Calculated properties

Compound & Space group & Functional & Mean atomic volume [Å^3/atom] \\
\hline
Li3MgN3Si & Pbca, #61 & r²SCAN & 9.7 \\
copper aluminum oxide CuAl3O6 & C2, #5 & r2SCAN+U & 8.8 \\
BrFGa2La5Ni2PtSi3 & P3m1, #156 & r2SCAN+rVV10 & 21.9 \\
F6Te & R-3, #148 & r2SCAN+rVV10 & 13.7 \\